| crystal | space group | functional | remark | net spin moment [μB/atom] |
|---|---|---|---|---|
| Ca2MgMn2P2O2 | I4/mmm | r²SCAN | - | 0.00 |
| TiMnAuP | P21/m | r²SCAN+rVV10 | the magnetic order is undecided | 0.55 |